| compound | symmetry | case | functional | remark | ΔE_f [eV/atom] | lab value |
|---|---|---|---|---|---|---|
| Ba4CaF10 | I4/m | - | PET-MAD-S 1.6 (machine-learned potential) | - | -4.2 | - |
| As2S5 | C2/c | - | rVV10 | - | -0.2 | As2S5 (phase not stated): formation enthalpy -35 kcal/mol (298 K) |
| Li2Cu6ZrTiTe8 | F-43m | - | rSCAN | doubtful: it includes the strain energy of another functional's geometry | -0.6 | - |
| Ti2MoCoIr2Si3 | Amm2 | - | PET-OMat-S (machine-learned potential) | - | -0.8 | - |
| Y2Sb | P4/nmm | - | r²SCAN+SOC | doubtful: it includes the strain energy of another functional's geometry | -1.0 | - |
| Y2Rh2Zn | C2/c | - | optB88-vdW | doubtful: it includes the strain energy of another functional's geometry | -0.8 | - |
| Ca4Ag3Bi | R-3m | - | PET-OMat-S (machine-learned potential) | - | -0.5 | - |
| FrYPo2 | P6_3/mmc | - | r2SCAN meta-GGA | - | -1.4 | - |
| Tl2SeI4 | I4/mmm | - | PET-MAD-S 1.6 (machine-learned potential) | - | -0.6 | - |
| MnNiS4 | C2/m | two-dimensional (2D) nanosheet, 1 layer | rVV10 | - | -0.4 | - |
| ZnCdSn6Te8 | I4/mmm | - | DFT (PBEsol) | - | -0.3 | - |
| Sc3CoAg2 | Cmmm | - | SevenNet-0 (machine-learned potential) | - | -0.3 | - |
| Sc3SbSe2 | C2/c | - | MACE-MPA-0 (machine-learned potential) | - | -1.4 | - |
| Pd2Ge | I4/mmm | - | DFT-LDA | doubtful: it includes the strain energy of another functional's geometry | -0.5 | - |
| Na2Sb2SeS3 | Pm | - | PBEsol+D3 | doubtful: it includes the strain energy of another functional's geometry | -0.8 | - |
| Cd2ZnSe3 | Imm2 | - | HSE06 hybrid DFT | - | -0.8 | - |
| Mg7Zn2Al2 | C2/m | - | r2SCAN meta-GGA | - | 0.0 | - |
| Ta4Mn6NiAu | P-3m1 | - | AM05 | doubtful: it includes the strain energy of another functional's geometry | -0.2 | - |
| HfZrTi2Se8 | C2/m | - | rev-vdW-DF2 | doubtful: it includes the strain energy of another functional's geometry | -1.3 | - |
| HfIrGa5 | P4/mmm | - | rVV10 | doubtful: it includes the strain energy of another functional's geometry | -0.3 | - |
| SnGeSb4Te8 | C2/m | - | r²SCAN+rVV10 | - | -0.1 | - |
| MgCdCu3Ga | P6_3mc | - | DFT (PBEsol) | - | -0.2 | - |
| B3AlNAsP2 | Pm | - | SCAN | doubtful: it includes the strain energy of another functional's geometry | -0.4 | - |
| Pt5Ge | C2/m | - | DFT (PBEsol) | - | -0.2 | - |